Calculated properties

| Formula | Symmetry | Functional | Theoretical min. direct gap [eV] |
|---|---|---|---|
| Cl2H2MgMnO2 | P3m1 | HSE | 4.79 |